Simulation summary

Q: What does SevenNet-l3i5+D3(BJ) (machine-learned potential) give for Ga₆TeSe₅ (Cm, No. 8)?
A: The G_VRH is 13.45 GPa, the VRH Young's modulus is 34.84 GPa and the Poisson's ratio (Voigt–Reuss–Hill average) is 0.295.

Q: What does rVV10 give for a free-standing 2D crystal of molybdenum(VI) oxide-II (1 layer)?
A: The electron band mass is 0.66 m0.

Task: estimate the SCAN result for V₃Sb₂ (R3̄m, No. 166).
Answer: electronic density of states near the Fermi level (within about 0.4 eV) 0.706 states/eV per atom

Q: What does DFT (PBEsol) give for the (100) surface of Mg4ZnO5 (C2/m) (4.3 Å film)?
A: The surface energy σ is 3.07 J/m^2.